Calculated properties

Within CCSD(T)//ωB97X-D3(BJ), RhCl3 + H2S → RhH(SH)Cl3 (gas phase, oxidative addition) (remark: the same calculation in ωB97M-V missed its lab check on activation energies; a ground state's spin is unsure; its basis overbinds saddles with such heavy atoms, so the barrier is probably too low) is found to have a ΔH‡ (298 K, singlet path, vs. separated reactants) of 14.1 kJ/mol.
the reaction CHCCHCHCHCCH* → CHCCHCHCHCC* + H* on Rh(100) was studied in RPBE//rev-vdW-DF2, where its forward barrier Ea,fwd, referenced to the adsorbed reactant equals 0.94 eV.
The N_O–V_Al pair in theta-Al2O3 in C2/m (charge -2, spin 1, on the Al site with 4 O at a mean 1.77 Å and the O site with 3 Al at a mean 1.83 Å, about Cs symmetry) was studied in r²SCAN on HSE06 geometries, where its net unpaired spin on all aluminum atoms combined equals 0.02 electrons, its net unpaired spin on all nitrogen atoms combined equals 1.73 electrons and its net unpaired spin on all oxygen atoms combined equals 0.25 electrons.
Within HSE06-D3(BJ)//r²SCAN+rVV10, the ligand transfer F* + SOCl2 → Cl* + SOFCl, which hands Cl to a top Sc atom (originally bonded to 5 F) on five-coordinate site of ScF3(100) (1.62 nm² supercell) (remark: not checked against measurements) is found to have an adsorption energy before reaction (negative if bound) of -1.19 eV, a reaction energy at infinite separation of both reactants and products of 0.02 eV, a ΔE from separated reactants to adsorbed products, prior to desorption of -0.57 eV and a desorption energy of the product molecule of 0.60 eV.
Rh interstitial in amorphous SiBCN with an H content of 8% (defect charge 0, ensemble average over cells) was studied in DFT (r2SCAN) (remark: the glass is a bond-switching model; the guest binds to a flaw of the glass in some cells; charge or spin leaves the guest in some cells), where its Bader charge of Rh in the initial-state minimum before the hop equals -0.27 e, its total spin moment at the initial state (IS) of the hop equals 1 Bohr magnetons, its d_min(Rh–X), X = any atom, migration initial state equals 2.02 Å and its network deformation energy of the glass in the initial configuration of the diffusion hop equals 0.95 eV.
Within hybrid DFT (HSE06), interstitial O near the interface of amorphous Al2O3 on amorphous InGaZn4O7 (0.1 Å into the amorphous Al2O3 from interface 1, bonded to 2 O at charge +2, bonded to 2 Al + 3 Zn at charge -2, Fermi level at the VBM of amorphous InGaZn4O7, against O2 molecules) (remark: one site in one model; the defect moves or rebonds away from this site; not converged with the cell's size; not checked against measurements) is found to have a ΔEf, charge state -1 of 2.77 eV.
Within RPBE//r²SCAN+rVV10, the etch step *Ta + *OH + HF(g) + H2O(g) → *Ta-F + H2O(g) + H2O(g) (HF turning OH into H2O, with H2O as the proton's relay) on a-Ta2O5 surface with OH coverage of 4.7 nm⁻² (at a site with one Ta that starts bonded to O at 1.88, O at 1.89, O at 1.90, O at 1.91 and O at 2.05 Å, 1.27 nm² cell) (remark: not checked against measurements; one patch of a glass that a learned potential made; the saddle may be that of another motion; the surface is metastable, as it has a lower form) is found to have an E_act (adsorbed reactants → TS) of 0.47 eV, a transition-state energy relative to the separated reactants of -0.38 eV and a reverse activation energy relative to the adsorbed products of 0.82 eV.
the gas-phase dissociative ionization e⁻ + Cr(CO)4(SMe2) → Cr(CO)3(SMe2)⁺ + CO + 2 e⁻ was studied in PBE0-D3(BJ)//ωB97X-D3(BJ) (remark: not checked against measurements; a ground state's spin is unsure), where its thermodynamic energy threshold E_thr at 0 K equals 7.85 eV.
Within PBEsol on HSE06 geometries, the N_O–N_O pair in alpha-quartz GeO2 (charge +1, spin 1/2, about C1 symmetry, nucleus: Ge with 3 O at 1.71 to 1.74 Å and 1 N at 1.92 Å, 2.72 Å from the atom with the most spin) is found to have a nuclear quadrupole coupling constant CQ of ⁷³Ge of -33.5 MHz and an integrated spin magnetization in the atom's Voronoi volume of 0.004 electrons.
Within LAK on r²SCAN geometries, an O atom (bonded to 3 In and 1 Ga; 3.17 Å from the defect) at an O vacancy (charge +2; the missing O was bonded to 1 In and 2 Ga; nearest metals In at 2.2 Å, Ga at 2.4 Å, Ga at 3.2 Å, In at 3.7 Å and Ga at 3.8 Å) in amorphous oxide with a metal composition of In:Ga:Zn = 3:2:1 (remark: such values missed their lab check; a learned potential made the glass) is found to have an electric quadrupole coupling constant C_Q of the O-17 nucleus of 1.41 MHz.
The Mg_Ga–Be_i pair in wurtzite GaN (charge +1, Cs symmetry, local vibrational mode: the 2nd highest of 8) was studied in DFT (r2SCAN), where its harmonic vibrational wavenumber equals 808 1/cm.
Within r²SCAN on r²SCAN+rVV10 geometries, reacted GaEt3 (split into C2H5Ga (on Ta), C2H5 (on Ta), C2H4 (on Ta) and H (on Ta)) on bare Ta(110) surface (surface concentration Γ = 0.81 nm⁻²) (remark: other products may be lower) is found to have a surface work function in the presence of the adsorbate of 3.81 eV.
zinc blende Al0.75Sc0.25N with As on 2.08% of the anion sites (stress-free, one quasi-random Al36Sc12N47As cell) was studied in HSE06 on r²SCAN+rVV10 geometries (remark: not checked against measurements), where its E_VBM − E_VBM(wurtzite), aligned at the anions equals 0.01 eV and its conduction band minimum relative to that of the wurtzite phase, anion-aligned equals -0.69 eV.
Within r²SCAN+rVV10, HfCp(NMe2)3 adsorbed on α-cristobalite SiO2(101) with 4.9 F per nm² (undissociated, 0.61 molecules/nm²) is found to have a surface deformation energy of 0.01 eV, a distortion energy of the adsorbate, E_dist,ads of 0.02 eV, an interaction energy between the deformed adsorbate and the deformed surface of -0.67 eV and a non-local van der Waals contribution to the adsorption energy of -0.49 eV.
Within TASK on r²SCAN geometries, 3C-SiC (F-43m) with Pb on 1.56% of the C sites (7.6×10²⁰ cm⁻³) (periodic array of neutral dopants, at the undoped r2SCAN lattice, no spin-orbit coupling) (remark: not checked against measurements) is found to have a ΔEC on doping, lowest sublevel of the split edge of -0.273 eV, a spectral weight carried by the lowest level arising from the conduction-band-edge splitting of 32 %, a doping-induced shift of the second-lowest level of the split conduction band edge of 0.077 eV and a spectral weight of the second-lowest sublevel of the split CBM of 65 %.
Within PBEsol on HSE06 geometries, the Li_Ga–Zr_Ga pair in monoclinic Ga2O3 (charge +1, spin 1, on the Ga site with 4 O at a mean 1.84 Å and the Ga site with 6 O at a mean 2.00 Å, about C1 symmetry, nucleus: Ga with 4 O at 1.81 to 1.89 Å, 3.54 Å from the atom with the most spin) (remark: the isotropic part lacks core polarization) is found to have a Fermi contact term for ⁶⁹Ga of -36.2 MHz and an anisotropic part (A∥ − a_iso)/2 of the ⁶⁹Ga hyperfine interaction of 0.72 MHz.